ScHfIrCo (F-43m) by r2SCAN meta-GGA => electronic DOS in a window of about ±0.4 eV centered on the Fermi energy 0.329 states/eV per atom, spin polarization around the Fermi energy 60.08 %, max. atomic spin moment m<sub>s</sub> 1.440 μB
Sc<sub>8</sub>CAs<sub>3</sub>S<sub>3</sub> (R-3m), silicon replacing arsenic, 1 in 6 by DFT (PBEsol) => electronic DOS in a window of about ±0.4 eV centered on the Fermi energy 0.516 states/eV per atom
Sc4PtAu2Zn (R-3m), Cu substituting for Pt, 1 in 4 by r2SCAN meta-GGA => electronic DOS in a window of about ±0.4 eV centered on the Fermi energy 0.655 states/eV per atom
MnFe<sub>3</sub>Se<sub>4</sub> (P-42m), tellurium replacing selenium, 1 in 16 by HSE06 hybrid DFT => electronic DOS in a window of about ±0.4 eV centered on the Fermi energy 0.002 states/eV per atom, total magnetization of the cell 4 μB, max. atomic spin moment m<sub>s</sub> 3.864 μB
rhombohedral perovskite LaCuO<sub>3</sub>, magnesium replacing lanthanum, 25% Mg by AM05 => electronic DOS in a window of about ±0.4 eV centered on the Fermi energy 0.327 states/eV per atom
AuCu5Sn3Bi3 (P3m1), neutral Au interstitial, 36-atom cell by vdW-DF-C09 => electronic DOS in a window of about ±0.4 eV centered on the Fermi energy 0.375 states/eV per atom
IrNi<sub>3</sub>Ge<sub>2</sub> (Pmc2<sub>1</sub>), neutral germanium vacancy (next to 4 Ir and 5 Ni), 24-atom cell by DFT (PBEsol) => electronic DOS in a window of about ±0.4 eV centered on the Fermi energy 0.704 states/eV per atom
TiMo<sub>3</sub>STe<sub>7</sub> (Pm), bromine replacing tellurium (site 1 of 7), 1 in 14 by HSE06 hybrid DFT => electronic DOS in a window of about ±0.4 eV centered on the Fermi energy 0.401 states/eV per atom
Pt<sub>6</sub>Ge<sub>3</sub>Si (C2/m), palladium replacing platinum (next to 3 Ge, 5 Pt and 2 Si), 1 in 18 by HSE06 hybrid DFT => electronic DOS in a window of about ±0.4 eV centered on the Fermi energy 0.285 states/eV per atom
Au<sub>5</sub>Ag<sub>6</sub>Sn (Immm) by HSE06 hybrid DFT => electronic DOS in a window of about ±0.4 eV centered on the Fermi energy 0.243 states/eV per atom
PdNiGe<sub>2</sub> (P2<sub>1</sub>/m) by HISS => electronic DOS in a window of about ±0.4 eV centered on the Fermi energy 0.225 states/eV per atom
Nb<sub>6</sub>NiAu (Pm-3), platinum replacing nickel, 1 in 4 by DFT-LDA => electronic DOS in a window of about ±0.4 eV centered on the Fermi energy 1.151 states/eV per atom
PtZn<sub>2</sub>Al (P6<sub>3</sub>/mmc), silicon replacing aluminum, 1 in 8 by r²SCAN+SOC => electronic DOS in a window of about ±0.4 eV centered on the Fermi energy 0.193 states/eV per atom
ScPt<sub>5</sub>Pd<sub>2</sub> (I4/mmm), neutral scandium vacancy, 32-atom cell by HSE06 hybrid DFT => electronic DOS in a window of about ±0.4 eV centered on the Fermi energy 0.705 states/eV per atom
HfTa<sub>4</sub>C<sub>4</sub> (I4/m) by DFT (PBEsol) => electronic DOS in a window of about ±0.4 eV centered on the Fermi energy 0.384 states/eV per atom
Ca<sub>3</sub>Zn<sub>2</sub>As<sub>4</sub> (C2/m) by mBEEF => electronic DOS in a window of about ±0.4 eV centered on the Fermi energy 0.101 states/eV per atom
Ta2V3Mo (R-3m) by HSE06 hybrid DFT => electronic DOS in a window of about ±0.4 eV centered on the Fermi energy 0.404 states/eV per atom
Ca<sub>4</sub>Cu (P-1), neutral boron in an interstitial position, 30-atom cell by r2SCAN meta-GGA => electronic DOS in a window of about ±0.4 eV centered on the Fermi energy 0.896 states/eV per atom
La<sub>2</sub>PdSi<sub>3</sub> (Fmmm), neutral silicon-on-palladium antisite, 24-atom cell by TM => electronic DOS in a window of about ±0.4 eV centered on the Fermi energy 0.390 states/eV per atom
Cu<sub>2</sub>HgPbSe<sub>4</sub> (Amm2) by DFT (PBEsol) => electronic DOS in a window of about ±0.4 eV centered on the Fermi energy 0.475 states/eV per atom
MnFeBr4 (R-3m), neutral H interstitial, 24-atom cell by r2SCAN meta-GGA (remark: doubtful: the cell, or its vacuum, may be too small for this result) => electronic DOS in a window of about ±0.4 eV centered on the Fermi energy 0.104 states/eV per atom
Ti<sub>2</sub>TaMo<sub>2</sub> (R-3m), neutral titanium vacancy, 35-atom cell by r2SCAN meta-GGA => electronic DOS in a window of about ±0.4 eV centered on the Fermi energy 1.021 states/eV per atom
Ni<sub>4</sub>CuIn (F-43m) by HISS (remark: not the ground state; doubtful) => electronic DOS in a window of about ±0.4 eV centered on the Fermi energy 0.551 states/eV per atom
TaNi7 (P-6m2), Pd substituting for Ni (site 1 of 3), 1 in 21 by HSE06 hybrid DFT => electronic DOS in a window of about ±0.4 eV centered on the Fermi energy 0.693 states/eV per atom